Simulation summary

Within vdW-DF3-opt1, a neutral Zn vacancy in Sc2Zn3Al (P63/mmc) (36-atom cell, from the pure elements) (remark: doubtful: it includes the strain energy of another functional's geometry) is found to have a formation energy of 1.65 eV.